Q: What does r2SCAN+D4 give for the point defect V_Zn^{0} (site 2 of 3) in monoclinic ordered Mg0.25Zn0.75S0.75Te0.25 (Pm, #6) (32-atom cell)?
A: The calculated largest eigenvalue gap in the neighborhood of the Fermi level is 2.031 eV and the calculated occupied-unoccupied gap is 0.000 eV.

Q: What does HSE give for the (100) surface plane of orthorhombic CdHg2S3 (Cmc21, #36) (12.4 Å film)?
A: The EA is 3.86 eV.

Task: estimate the r²SCAN result for the (010) surface plane of monoclinic Sc2V2O7 (C2/m, #12) (8.9 Å film).
Answer: EA 3.30 eV

Task: estimate the r²SCAN result for the point defect V_Ag^{0} (site 6 of 6) in triclinic BaAg10Zn2 (P-1, #2) (26-atom cell).
Answer: density of states N(E) averaged over approximately EF ± 0.4 eV 0.320 states/eV per atom

Q: What does r²SCAN give for tetragonal CsRbFeH4 (I-4m2, #119) (remark: doubtful)?
A: The formation energy from the elements is 0.05 eV/atom.

Task: estimate the PET-OMat-S (machine-learned potential) result for Ni5Ge (Cmmm).
Answer: V/N 11.1 A^3/atom

Q: What does vdW-DF-C09 give for the point defect H_i^{0} in tetragonal Au14ZnIn (P4/mmm, #123) (32-atom cell, from the pure elements) (remark: doubtful: it includes the strain energy of another functional's geometry)?
A: The defect formation enthalpy ΔHf is 0.64 eV.

Task: estimate the HSE result for FeGeOSe (Pca21) (remark: not the ground state).
Answer: net magnetic moment μ 1.00 μ_B/atom

Task: estimate the SCAN+rVV10 result for the (110) surface plane of B2 ScIr (Pm-3m, #221) (11.3 Å film).
Answer: vacuum work function 4.41 eV

Task: estimate the GGA-PBEsol result for a slab cut parallel to the (10-10) plane of TiNbNi2Zn2 (about 15 Å thick, with Pt for the outermost Ni).
Answer: calculated band gap Eg 0.00 eV

Q: What does BEEF-vdW give for the point defect V_Zn^{0} (site 1 of 3) in tetragonal Ba2Zn4InGe3 (P-4m2, #115) (30-atom cell, from the pure elements) (remark: doubtful: it includes the strain energy of another functional's geometry)?
A: The defect formation enthalpy ΔHf is 0.80 eV.

Task: estimate the HSE result for a neutral Ir vacancy in Ti2IrRh9 (P4/mmm) (48-atom cell).
Answer: density of states N(E) averaged over approximately EF ± 0.4 eV 0.579 states/eV per atom

Q: What does r2SCAN+SOC give for the point defect Si_Sb in hexagonal Zr5RuSb3 (P63/mcm, #193) (1 in 12)?
A: The density of states N(E) averaged over approximately EF ± 0.4 eV is 0.644 states/eV per atom.

Task: estimate the MACE-MPA-0 (machine-learned potential) result for the point defect S_O (next to 1 Ge and 2 Zr) in orthorhombic Zr2TiGeO8 (Cmmm, #65) (1 in 32).
Answer: energy of substitution 3.90 eV

Task: estimate the GGA-PBEsol result for the (001) surface plane of orthorhombic LiCaAs (Pnma, #62) (3.9 Å film).
Answer: EA 1.77 eV

Q: What does HSE give for triclinic SrAs2Se2S2 (P1, #1)?
A: The V/N is 28.5 A^3/atom.

Task: estimate the r²SCAN result for Br substituting for Te (site 4 of 5) in MgCdZn3Te5 (Imm2) (20% Br).
Answer: a 4.462 Å, unit-cell parameter b 4.642 Å, c 30.16 Å, mean dopant-site bond length (CN = 4) 2.687 Å and atomic volume change ΔΩ/Ω0 1.240 %

Q: What does MACE-MPA-0 (machine-learned potential) give for the (101) surface plane of tetragonal La2Sc4Ge3O2 (I4/mmm, #139) (12.6 Å film)?
A: The surface energy is 1.09 J/m².

Task: estimate the r²SCAN result for the point defect W_Ti in beta-aluminum titanate (Cmcm, #63) (1 in 6).
Answer: a 3.591 Å, unit-cell parameter b 9.372 Å, c 9.746 Å, mean dopant-site bond length (CN = 6) 2.021 Å and atomic volume change ΔΩ/Ω0 1.010 %

Task: estimate the GGA-PBEsol result for the (11-20) surface of ZnGaAsS (R3m) (17.6 Å film).
Answer: calculated minimum direct energy gap 1.325 eV

Q: What does r2SCAN+rVV10 give for CaFeSbO5 (C2/c)?
A: The largest local magnetic moment (spin contribution) is 3.831 μB.

Q: What does PET-MAD-S 1.6 (machine-learned potential) give for the point defect Ta_W^{0} in monoclinic Zr2TaWC4 (P2/m, #10) (32-atom cell, from the pure elements)?
A: The defect formation enthalpy ΔHf is -1.72 eV.

Task: estimate the HSE result for the point defect Cd_Ga (4-fold site) in orthorhombic Ca2Ga2O5 (Ima2, #46) (25% Cd) (remark: doubtful).
Answer: total spin magnetic moment of the cell 1 μB

Task: estimate the WC result for the point defect V_Mg^{0} in tetragonal ordered Mg0.5Zn0.5O (I-42d, #122) (under +0.75% of biaxial strain in the (001) plane, 32-atom cell).
Answer: total spin magnetic moment of the cell 2 μB and largest local magnetic moment (spin contribution) 0.415 μB

Q: What does mBEEF give for tetragonal ordered Ta0.5Nb0.5Zn (P4mm, #99)?
A: The V/N is 16.5 A^3/atom.

Q: What does r²SCAN give for the (10-11) surface plane of rhombohedral Ca4Ag2Ga (R-3m, #166) (8.8 Å film)?
A: The average nearest-neighbor distance is 3.041 Å, the vertical distance between the film's topmost and bottommost nuclei is 7.673 Å and the shortest nearest-neighbor distance is 3.000 Å.

Q: What does EAM (force field) give for the (101) surface plane of B11 TiAg (P4/nmm, #129) (13.5 Å film)?
A: The surface energy is 1.26 J/m².

Task: estimate the r²SCAN result for the (100) surface plane of monoclinic hafnium oxide (C2/m, #12) (5.2 Å film).
Answer: ionization potential 7.36 eV

Q: What does PET-MAD-S 1.6 (machine-learned potential) give for orthorhombic V5Ir (Cmmm, #65)?
A: The V/N is 13.3 A^3/atom.

Q: What does GGA-PBEsol give for a neutral As-on-S antisite (next to 1 As and 2 Mn) in a sheet of MnAsS4 (36-atom cell)?
A: The vacuum work function is 5.66 eV.

Q: What does PET-OMat-S (machine-learned potential) give for tetragonal MnFe6Pt3Ni4 (P4mm, #99)?
A: The bulk modulus B is 175 GPa.

Q: What does r²SCAN give for Zr3Co2Cu (P4/mmm)?
A: The a is 3.197 Å, the c is 9.552 Å, the volumetric mass density is 7.739 g/cm³, the average nearest-neighbor distance is 2.753 Å and the shortest nearest-neighbor distance is 2.738 Å.